DFT results

perovskite-phase BaZrO3 with Ba and O vacancies (1 and 1, respectively, per 8 formula units), most stable configuration found, relaxed to zero stress, Amm2, apc ≤ bpc ≤ cpc | r2SCAN+rVV10 (remark: not checked against measurements) | lattice constant a 4.170 Å | length of lattice vector b 4.170 Å | unit-cell dimension c 4.204 Å | volume per f.u. 73.11 Å3 | average bond angle at anions shared by neighboring octahedra 170.5 deg | maximum absolute deviation of the lattice angles α, β, γ from 90° 0.2 deg